Calculated properties

Nb3In (Pm-3n, no. 223) by r2SCAN -> density of states within about 0.4 eV of the Fermi level 1.249 states/eV per atom
BiSbSe3, 2D sheet, two layers, parallel, Se over Se by r2SCAN (remark: doubtful) -> ionization energy 5.71 eV